Within MACE-MPA-0 (machine-learned potential), CdPbSe$_2$ (space group #115) (remark: without LO-TO splitting) is found to have a highest zone-center phonon frequency of 142 cm-1.
A 2D form of ordered W$_{0.5}$Mo$_{0.5}$S$_2$ was studied in WC, where its calculated smallest direct gap equals 1.714 eV.
Ge3Si5 (space group C2/c) was studied in PBE0, where its calculated smallest direct gap equals 1.949 eV.
Li$_2$TaNbO$_6$ (space group #148) was studied in PBE, where its calculated smallest direct gap equals 2.947 eV.
Within PET-MAD-S 1.6 (machine-learned potential), ordered InSe0.125S0.125Te0.75 (space group #35) (uniaxial strain ∥ [001]: +1%) is found to have a volume of 32.0 Å³/atom.
HfMoN$_2$ (space group #156) was studied in MACE-MPA-0 (machine-learned potential), where its lowest optical phonon at the zone centre (negative if imaginary) equals 78.00 cm⁻¹.
Within rigid-ion Morse (force field), ordered Sn$_{0.75}$Si$_{0.25}$O$_2$ (space group #10) is found to have a volume of 11.0 Å³/atom.
Within SevenNet-0 (machine-learned potential), PdPt$_3$SiGe$_3$ (space group #6) (remark: without LO-TO splitting) is found to have a highest zone-center phonon frequency of 298 cm-1.